formula & space group & system & functional & remark & result & experimental value \\
\hline
molybdenum(III) iodide & C2/m & - & LC-ωPBE & - & largest spin moment on one atom 2.621 μB & - \\
AuCrS2 & R-3m & - & HSE06 hybrid DFT & - & largest spin moment on one atom 2.967 μB & - \\
La3MoO6 & R-3 & - & LAK & not the ground state & largest spin moment on one atom 2.516 μB & - \\
Ba3NiO4 & R-3c & -1.2% [11-20] uniaxial strain & r2SCAN meta-GGA & - & largest spin moment on one atom 1.370 μB; energy relative to the unstrained cell 0.925 meV/atom; uniaxial stress, positive in tension -1.363 GPa & - \\
rubidium hexafluoroiridate(V) & R-3m & - & PBEsol+SOC & - & largest spin moment on one atom 0.615 μB; largest orbital moment on one atom, in size 0.215 μB & - \\
MoCdInF6 & P312 & - & PBEsol+SOC & - & largest spin moment on one atom 2.520 μB; largest orbital moment on one atom, in size 0.090 μB & - \\
xenotime-type gadolinium(III) arsenate & - & [110], [001] shear strain component = +3.38% & HSE06 hybrid DFT & - & largest spin moment on one atom 6.946 μB; energy relative to the unstrained cell 2.825 meV/atom; shear stress 1.968 GPa & - \\
CuAgCoBr4 & I-4 & -1.5% [110] uniaxial strain & r2SCAN+rVV10 & - & largest spin moment on one atom 2.492 μB; energy relative to the unstrained cell 0.234 meV/atom; uniaxial stress, positive in tension -0.187 GPa & - \\
PdNiBr6 & R-3 & - & mBEEF & not the ground state & largest spin moment on one atom 1.425 μB & - \\
beta-Co2As2O7 & C2/m & - & TM & - & largest spin moment on one atom 2.687 μB & - \\
manganese monotelluride & I-4m2 & - & DD-r2SCANH & - & largest spin moment on one atom 4.600 μB & MnTe (NiAs type, P63/mmc): ordered moment = 5 μB (for Mn) \\
Ni2PdO4 & Cmmm & - & HSE06 hybrid DFT & - & largest spin moment on one atom 1.726 μB & - \\
ZnCrF6 & R-3 & -2.4% [0001] uniaxial strain & DFT (PBEsol) & - & largest spin moment on one atom 1.710 μB; energy relative to the unstrained cell 1.415 meV/atom; uniaxial stress, positive in tension -1.502 GPa & - \\
Na2LiFe3O6 & C2/m & - & r2SCAN meta-GGA & - & largest spin moment on one atom 4.062 μB & - \\
CsAuMnTe2 & Cmme & using the CsAuHgTe2 cell parameters & DFT (PBEsol) & - & largest spin moment on one atom 4.354 μB & - \\
MgMn3SeTe3 & C2 & - & HSE06 hybrid DFT & - & largest spin moment on one atom 4.444 μB & - \\
InGaAlVAs4 & Pm & +1.6% [100] uniaxial strain & r2SCAN+D3(BJ) & - & largest spin moment on one atom 1.915 μB; energy relative to the unstrained cell 1.629 meV/atom; uniaxial stress, positive in tension 1.370 GPa & - \\
bismuth cuprate & P4/ncc & - & r2SCAN+D3(BJ)-ATM & not the ground state & largest spin moment on one atom 0.634 μB & ordered moment = 0.63 μB (for Cu, very low temperature) \\
CaTiF5 & C2/c & - & DFT (PBEsol) & - & largest spin moment on one atom 0.730 μB & - \\
Tl2MnSnTe4 & I-42m & - & r2SCAN meta-GGA & - & largest spin moment on one atom 4.517 μB & - \\
caesium hexafluoroosmate(V) & R-3m & [1-100], [11-20] shear strain component = +1.2% & r2SCAN meta-GGA & - & largest spin moment on one atom 1.675 μB; energy relative to the unstrained cell 0.083 meV/atom; shear stress 0.120 GPa & - \\
CsGdS2 & P63/mmc & - & HSE06 hybrid DFT & - & largest spin moment on one atom 6.992 μB & - \\
Ti3Cr2Si2C7 & R3m & - & HSE06 hybrid DFT & - & largest spin moment on one atom 2.143 μB & - \\
H4NiO2Br2 & C2/m & - & PBEsol+U & - & largest spin moment on one atom 1.736 μB & - \\